First-principles data

## clean α-quartz SiO$_{2}$(0001) with its dangling bonds closed by Si-O-Si linkages, reaction WF6 → WF5* + F* (dissociative adsorption), cell area 1.44 nm²
HSE06-D3(BJ)//r2SCAN+rVV10 results
remark: r2SCAN+rVV10 missed its lab check on barriers; another bond may react more easily; may be largely strain
backward energy barrier: 0.19 eV